Calculated properties

According to SCAN, ZrGa2Al [I-4m2, tetragonal] has a N(E) within ~0.2 eV of EF of 0.272 states/eV per atom and an avg. Fermi velocity vF of 7.579 10⁵ m/s.
At the r2SCAN+D3(BJ) level, Fr2TiCl6 [Fm-3m, cubic] shows an ε∞ (isotropic average) of 3.104, an isotropically averaged refractive index n(λ → ∞) of 1.762 and a ne − no of 0.000.
At the SevenNet-l3i5 (machine-learned potential) level, MgLa3Y2 [P4/mmm, tetragonal] shows an average volume per atom of 34 Å³ per atom.
At the PET-MAD-S 1.6 (machine-learned potential) level, SnGe2Pb2 [Cm, monoclinic] shows a G_VRH of 18.74 GPa, an E_VRH of 49.23 GPa, a Poisson's ratio (Voigt–Reuss–Hill average) of 0.314, a longitudinal sound speed in the polycrystalline material of 3.144 km/s, an isotropic aggregate VS of 1.638 km/s and a Debye temperature from elastic constants of 171.4 K.